Computed values

When the (100) facet of tetragonal CeSbTe [P4/nmm, no. 129] (d_slab = 8.6 Å) is calculated with r2SCAN meta-GGA (remark: doubtful: the cell isn't fully relaxed), the total magnetic moment per atom is 0.33 μ_B/atom.
When a thin film exposing the (100) face of RuIr2Co (t_film ≈ 8 Å, surface ∥ parent {110}_tet, Pt replacing the outermost Ru) is calculated with r2SCAN meta-GGA, the total magnetic moment per atom is 0.75 μ_B/atom.
When the (100) surface of Zr3Cr2N5 [C2/m] (13.1 Å film) is calculated with DFT (PBEsol), the total magnetic moment per atom is 0.52 μ_B/atom.
When PuPd2 [Fd-3m] is calculated with r2SCAN meta-GGA, the total magnetic moment per atom is 1.83 μ_B/atom.